Calculated properties

Q: What does r2SCAN meta-GGA give for a Ga-for-vanadium substitution in tetragonal rutile vanadium dioxide (1 of 8 replaced)?
A: The density of states within about 0.4 eV of the Fermi energy is 0.371 states/eV per atom, the degree of spin polarisation around EF is 99.19 %, the total spin magnetic moment of the cell is 6 μB and the highest spin magnetic moment among all atomic sites is 1.138 μB.

Q: What does BLYP give for a neutral native O interstitial in Ba₂ScHfO₆ in Fm-3m, #225 (supercell size: 30 atoms)?
A: The density of states within about 0.4 eV of the Fermi energy is 0.652 states/eV per atom.